Computed values

## In$_2$AlP$_3$ (indium aluminum phosphide) (space group I$\bar{4}$m2)
DFT (r2SCAN) results
remark: signs depend on the cell's orientation
piezo constant e15: 0.01 C/m²
piezo constant e31: 0.03 C/m²